SnPb4BaS6 (space group C2/m, #12) by r2SCAN → formation enthalpy -0.9 eV per atom
ordered Mg0.25Cd0.75F2 (space group Immm, #71) by LDA → formation enthalpy -2.6 eV per atom
chalcopyrite AlAgSe2 (space group I-42d, #122) by MS-PBEl → formation enthalpy -0.6 eV per atom
AlScIn2O6 (space group R-3, #148) by optB86b-vdW (remark: doubtful: it includes the strain energy of another functional's geometry) → formation enthalpy -2.6 eV per atom
Pt3Te5Se (space group R3) by BEEF-vdW → formation enthalpy -0.3 eV per atom
NiRh2Ti (space group P4/mmm, #123) by r2SCAN → formation enthalpy -0.6 eV per atom
PbCuSb (space group P2_13, #198) by HSE06 → formation enthalpy 0.1 eV per atom
CaSb2S4 (space group R-3m) by rev-vdW-DF2 → formation enthalpy -0.9 eV per atom
PdSrP (space group P6_3/mmc, #194) by PBEsol → formation enthalpy -1.0 eV per atom
Al2MoTi3 (space group P-3m1, #164) by rev-vdW-DF2 (remark: doubtful: it includes the strain energy of another functional's geometry) → formation enthalpy -0.4 eV per atom
Y2SiSe (space group P4/mmm, #123) by PET-OMAD-S (machine-learned potential) → formation enthalpy -1.4 eV per atom
Ga4HgP4Se (space group R3m, #160) by PBEsol → formation enthalpy -0.3 eV per atom
HfZr2TiO8 (space group Cmm2) by MACE-MPA-0 (machine-learned potential) → formation enthalpy -3.4 eV per atom
AuMgKSe2 (space group P2/c, #13) by r2SCAN+D3(BJ) → formation enthalpy -1.1 eV per atom
Co4RhNb (space group F-43m, #216) by PBEsol → formation enthalpy -0.2 eV per atom
InCu2 (space group Cmcm, #63) by SOGGA11 → formation enthalpy 0.0 eV per atom; vs measured: InCu2 (η, P63/mmc): formation enthalpy -24 kJ/mol
Y3AgAu2Cu3In3 (space group Imm2) by HSE06 → formation enthalpy -0.5 eV per atom
MgHg2SeTe2 (space group Cm, #8) by LDA (remark: doubtful: it includes the strain energy of another functional's geometry) → formation enthalpy -0.4 eV per atom
CdMgCa2Sr2As2Sb2 (space group Cm, #8) by PBEsol → formation enthalpy -1.0 eV per atom
SnSr2 (space group Fm-3m, #225) by r2SCAN → formation enthalpy -0.7 eV per atom
Mg3BeS4 (space group P-43m, #215) by PET-OMat-S+D3(BJ) (machine-learned potential) → formation enthalpy -1.4 eV per atom
Ga2AlAu3Se6 (space group C2/m, #12) by r2SCAN → formation enthalpy -0.4 eV per atom
YB2C2 (space group I4/mcm, #140) by r2SCAN → formation enthalpy -0.6 eV per atom
TiCu3LiSe4 (space group P-43m, #215) by HSE06 → formation enthalpy -0.9 eV per atom
Zn2AuHf (space group F-43m, #216) by r2SCAN → formation enthalpy -0.3 eV per atom
TaGe (space group I4_1md, #109) by PET-OMat-S (machine-learned potential) → formation enthalpy 0.0 eV per atom
ordered Hf0.75Ti0.25S2 (space group R-3m, #166) by r2SCAN → formation enthalpy -1.7 eV per atom
ZnMnNiSr (space group R3m, #160) by PBEsol → formation enthalpy 0.1 eV per atom
ordered BaAs1.25P1.75 (space group P1, #1) by LDA (remark: doubtful: it includes the strain energy of another functional's geometry) → formation enthalpy -0.6 eV per atom
TaTi2Si3 (space group P2/m, #10) by PBEsol → formation enthalpy -0.5 eV per atom
Cu3GeS4 (space group I-42m, #121) by rev-vdW-DF2 → formation enthalpy -0.4 eV per atom
SnGaZn2Pd4 (space group P4/mmm, #123) by PET-OMAD-S (machine-learned potential) → formation enthalpy -0.6 eV per atom